Computed values

compound & symmetry & case & method & remark & result \\
\hline
β-gallium(III) oxide & - & Cl_O–Ca_Ga pair, charge +1, spin 1/2, on the O site with 3 Ga at a mean 1.91 Å and the Ga site with 6 O at a mean 2.00 Å, about C1 symmetry, nucleus: Ca with 5 O at 2.11 to 2.36 Å and 1 Cl at 2.55 Å, part of the defect, 2.36 Å from the atom with the most spin & DFT-HSE06 & the sign means little, as η is near 1 & quadrupole coupling constant e²qQ/h of ⁴³Ca -4.19 MHz; η 0.94 \\
α-aluminum oxide & #167 & Hf_Al–Ca_Al pair, charge +2, spin 1, about C1 symmetry, nucleus: Ca with 6 O at 2.06 to 2.38 Å, part of the defect, 4.13 Å from the atom with the most spin & DD-PBE0 on HSE06 geometries & - & quadrupole coupling constant e²qQ/h of ⁴³Ca 4.62 MHz; site spin magnetisation (Voronoi-cell integration) 0.029 electrons \\